Simulation summary

HSE06+BSE run on monoclinic LiHClBr [Cm] finished: binding energy of the lowest direct exciton = 0.983 eV, energy of the lowest bright exciton = 5.254 eV, refractive index at 589 nm with excitons = 1.811
HSE06+BSE run on SrV2O6 [C2/m], +1.6% biaxial strain in the (010) plane finished: binding energy of the lowest direct exciton = 1.490 eV, energy of the lowest bright exciton = 2.754 eV, refractive index at 589 nm with excitons = 2.288
HSE06+BSE run on monoclinic TiGe3O8 [C2/m] finished: binding energy of the lowest direct exciton = 0.711 eV, refractive index at 589 nm with excitons = 2.153
HSE06+BSE run on r-boron nitride finished: binding energy of the lowest direct exciton = 0.843 eV, energy of the lowest bright exciton = 5.158 eV, refractive index at 589 nm with excitons = 2.208; vs expt.: BN (cubic, F-43m): refractive index 2.12; BN (hexagonal, P63/mmc): exciton binding energy 130 meV
HSE06+BSE run on cubic CsRbSe (cesium rubidium selenide) [F-43m] finished: binding energy of the lowest direct exciton = 0.578 eV, energy of the lowest bright exciton = 2.479 eV
HSE06+BSE run on rhombohedral RbClF2 [R-3m], in the unit cell of KClF2 finished: binding energy of the lowest direct exciton = 4.600 eV, energy of the lowest bright exciton = 3.223 eV
HSE06+BSE run on monoclinic K4HClBr2 [P2/m] finished: binding energy of the lowest direct exciton = 1.567 eV, energy of the lowest bright exciton = 3.474 eV, refractive index at 589 nm with excitons = 1.851
HSE06+BSE run on monoclinic AlNbO4 (aluminum niobate) [P2/c] finished: binding energy of the lowest direct exciton = 0.863 eV, energy of the lowest bright exciton = 4.088 eV, refractive index at 589 nm with excitons = 2.238
HSE06+BSE run on trigonal Cs2LiInF6 (cesium lithium indium fluoride) [P-3m1] finished: binding energy of the lowest direct exciton = 2.307 eV, energy of the lowest bright exciton = 5.830 eV, refractive index at 589 nm with excitons = 1.546
HSE06+BSE run on BaSiP2O8 [C2/m] finished: binding energy of the lowest direct exciton = 0.794 eV, refractive index at 589 nm with excitons = 1.730
HSE06+BSE run on CaF2 [P-62m] finished: binding energy of the lowest direct exciton = 1.399 eV, energy of the lowest bright exciton = 7.974 eV, refractive index at 589 nm with excitons = 1.618; vs expt.: CaF2 (Fm-3m): exciton binding energy 1 eV (single crystal, from exciton peak to conduction band bottom, spectra accuracy about 0.6 eV, X-ray emission/quantum yield spectra), refractive index 1.434 (average index)
HSE06+BSE run on CaHe2TiF6 [Fm-3m] finished: binding energy of the lowest direct exciton = 3.688 eV, energy of the lowest bright exciton = 4.603 eV, refractive index at 589 nm with excitons = 1.569